Simulation summary

[PET-OMat-S+D3(BJ) (machine-learned potential)] Zn2Cl3Br in P3m1: G_VRH = 11.70 GPa, isotropic Young's modulus in the Voigt–Reuss–Hill (VRH) scheme = 30.51 GPa, elastic stiffness constant C11 = 69.68 GPa, elastic stiffness constant C12 = 31.99 GPa, elastic stiffness constant C13 = 9.19 GPa, elastic stiffness constant C33 = 27.76 GPa
[r²SCAN+rVV10] tungsten molybdenum telluride (WMo3Te8) in Imm2: calculated minimum vertical band gap = 0.956 eV
[DFT (PBEsol)] Ni4GeSi3 in Pm, under biaxial strain of +2% in the (001) plane: density of states within about 0.2 eV of the Fermi energy = 0.272 states/eV per atom
[PET-OMAD-S+D3(BJ) (machine-learned potential)] rubidium cadmium antimonide (RbCdSb) in P4/nmm, +2.4% biaxial strain in (001), no Poisson relaxation (remark: without LO-TO splitting): highest phonon wavenumber at q = 0 (without LO–TO splitting) = 140 cm⁻¹
[DFT (PBE)] strontium scandium tantalum oxide (Sr2ScTaO6) in C2/m: cell volume per atom = 13.5 Å^3/atom
[DFT (PBEsol)] niobium molybdenum sulfide (NbMoS4) in Pmma, pressure: 2 GPa (remark: doubtful): density of states within about 0.4 eV of the Fermi energy = 0.463 states/eV per atom
[PET-OMAD-S (machine-learned potential)] Mo2S3Te in P-6m2, P3m1 order with 12% unlike pairs (remark: doubtful: it includes the strain energy of another functional's geometry): total energy with respect to the P3m1 configuration with 14% unlike-atom pairs = 6.922 meV/atom
[DFT (PBEsol)] GeSi4C5 in I-4: elastic stiffness constant C13 = 132.9 GPa, elastic stiffness constant C33 = 377.7 GPa, elastic stiffness constant C44 = 231.3 GPa, Voigt-Reuss-Hill Poisson ratio ν_VRH = 0.173, estimated Vickers hardness (empirical correlation) = 27.03 GPa, aggregate compressional wave velocity VP = 10.88 km s⁻¹
[DFT (PBEsol)] cobalt boride (CoB) in Pnma, -2.4% axial strain in the [010] direction (remark: doubtful): density of states within about 0.2 eV of the Fermi energy = 0.271 states/eV per atom
[DFT (r2SCAN)] RhCo in R-3m: magnetic moment = 1.37 μB per atom
[DFT (r2SCAN)] LuScSi2O7 in C2: cell volume per atom = 12.0 Å^3/atom
[PBE+D3(BJ)] SnOS in P-4m2: cell volume per atom = 18.8 Å^3/atom